Computed values

compound, symmetry, method, reflectance at 450 nm [%], reflectance at 550 nm [%], reflectance at 633 nm [%], reflectance at 650 nm [%]
orthorhombic La₂NiPd, Amm2, DFT (r2SCAN), 49, 52, 57, 58
ReB2-type WB2, P63/mmc, DFT (r2SCAN), 46, 53, 53, 53
Nb14IrPt, Cmmm, DFT (r2SCAN), 56, 65, 67, 67
monoclinic Ca₃Ag₄Al₇, C2/m, DFT (r2SCAN), 66, 66, 67, 67
trigonal Ti₄CSb₂N, P3̄m1, DFT (r2SCAN), 47, 49, 57, 57
YNi2Ga3, P6/mmm, DFT (r2SCAN), 45, 56, 60, 60
orthorhombic Mg₅Pt₆Sb, Immm, DFT (r2SCAN), 52, 54, 58, 59
cubic MgNbRu₂, Fm3̄m, DFT (r2SCAN), 56, 55, 55, 55
SrIrInGa, R3m, DFT (r2SCAN), 55, 56, 58, 57
Y4IrPd3, Pmm2, DFT (r2SCAN), 47, 51, 52, 52
In7Ga3Sn2, P2/m, DFT (r2SCAN), 80, 79, 79, 79
tetragonal ordered FeGe₀.₅Si₀.₅, P4/mmm, DFT (r2SCAN), 49, 51, 55, 53